{"formula": "MgCaSrSbAs", "sg": "Cmc2_1, #36", "case": "Li_Ca center", "xc": "HSE", "E(0/-) - E_VBM [eV]": 0.05, "E_CBM - E(0/-) [eV]": 1.51}
{"formula": "SrCuScSe3", "sg": "P21/m", "case": "Li on Sr's site", "xc": "r²SCAN with HSE06 band edges", "E(0/-) - E_VBM [eV]": 0.04, "E_CBM - E(0/-) [eV]": 1.26}
{"formula": "Zn2TeSe", "sg": "Cm, #8", "case": "Se_Zn center, Wyckoff position 2a (0.24, 0, 0.75)", "xc": "HSE", "remark": "further charges may be stable", "E(+/0) - E_VBM [eV]": 0.35, "E_CBM - E(+/0) [eV]": 1.75, "E(0/2-) - E_VBM [eV]": 1.49, "E_CBM - E(0/2-) [eV]": 0.62}
{"formula": "DyRbS2", "sg": "R-3m, #166", "case": "V_S center", "xc": "r²SCAN+rVV10 with HSE06 band edges", "remark": "further charges may be stable; 4f levels left out", "E(2+/+) - E_VBM [eV]": 1.77, "E_CBM - E(2+/+) [eV]": 1.43, "E(+/0) - E_VBM [eV]": 2.84, "E_CBM - E(+/0) [eV]": 0.36}
{"formula": "ZnInGaO4", "sg": "Cmcm", "case": "Mn on Zn's site", "xc": "HSE", "E(2+/+) - E_VBM [eV]": 0.11, "E_CBM - E(2+/+) [eV]": 2.63, "E(+/0) - E_VBM [eV]": 1.09, "E_CBM - E(+/0) [eV]": 1.65}
{"formula": "monoclinic ZrO2", "sg": "P21/c", "case": "Ge on Zr's site next to Sr on Zr's site", "xc": "r²SCAN", "E(2-/4-) - E_VBM [eV]": 3.56}
{"formula": "zinc-blende BP", "sg": "F-43m, #216", "case": "P_i center", "xc": "r²SCAN with HSE06 band edges", "E(+/0) - E_VBM [eV]": 0.57, "E_CBM - E(+/0) [eV]": 1.39, "E(0/-) - E_VBM [eV]": 1.24, "E_CBM - E(0/-) [eV]": 0.72}
{"formula": "AgCaSbTe3", "sg": "P2_1/m, #11", "case": "V_Ag center", "xc": "r²SCAN+rVV10 with HSE06 band edges", "E(0/-) - E_VBM [eV]": 0.00, "E_CBM - E(0/-) [eV]": 1.21}